ordered Bi3Te1.5S2.5 (Cm, No. 8) by PET-OMat-S (machine-learned potential) (remark: doubtful: it includes the strain energy of another functional's geometry) → mixing enthalpy with respect to R-3m Bi3Te4 and R-3m Bi3S4 10.72 meV/atom
Bi6Te7S (Cm) by PET-OMat-S (machine-learned potential) (remark: doubtful: it includes the strain energy of another functional's geometry) → mixing enthalpy with respect to R-3m Bi3Te4 and R-3m Bi3S4 13.51 meV/atom